Computed values

Ru (P63/mmc), adsorbed atomic Cl on the (0001) surface, unreconstructed, with the A step (close-packed, with a square microfacet), on the vicinal (01-19) surface with terraces 10.5 Å wide on average, between A and B steps in turn, one Cl per 8.1 Å of step, with Cl at the step, in an hcp hollow, bonded to 2 Ru of the step's edge and 1 Ru of the terrace / GGA-PBEsol / vertical position with respect to the bulk-terminated step edge (positive upward) 1.79 Å / Δx from the unrelaxed step edge (+x towards the lower terrace) -0.60 Å / closest Cl-Ru contact 2.41 Å
WC (P-6m2, hexagonal), freestanding (11-20) thin film (t = 0.73 nm), 5 atomic layers / RPBE on rescaled r2SCAN geometries (remark: functionals differ widely on its moments) / Fermi-level DOS per atom 0.426 states/(eV atom)
F on O's site in amorphous In-Ga-Zn oxide (In:Ga:Zn = 1:3:6), at an O site originally bonded to Zn at 1.92 Å, Zn at 1.97 Å, Ga at 2.03 Å, In at 2.23 Å, Fermi level at the conduction band minimum, against ½F2 and ½O2 / DD-PBE0 (remark: a learned potential made the glass; not checked against measurements; one site in one model; a lower form of another sort isn't counted) / energy of formation for charge state +1 0.02 eV
HfO2(-111) (monoclinic phase, bare surface), reaction Hf* + SiBr4(g) → [1 Si in Hf's place]* + HfBr4(g) at a top Hf atom (originally bonded to 6 O), 1.31 nm² cell / rev-vdW-DF2//r2SCAN+rVV10 (remark: not checked against measurements) / reaction energy of the conversion 0.88 eV